Simulation summary

At the PBEsol level, a (001)-oriented film of Cr2ZrS4 (approximately 11 Å thick, indexed in the unit cell of the ordered structure) shows a lattice constant a of 3.427 Å, a lattice constant b of 13.09 Å, a mean distance to the nearest neighbour of 2.384 Å and a height between the outermost atoms of 8.692 Å.
At the r²SCAN level, Ag2O3 (Fdd2) shows a calculated band gap of 0.67 eV.
At the vdW-DF-C09 level, the (010) surface of CsK2Cl3 (Immm) (6.6 Å film) (remark: doubtful: it includes the strain energy of another functional's geometry) shows a surface energy of 0.23 J/m2.
At the r²SCAN level, the (11-20) surface of MgZnS2 (P3m1) (5.8 Å film) shows a calculated band gap of 3.58 eV.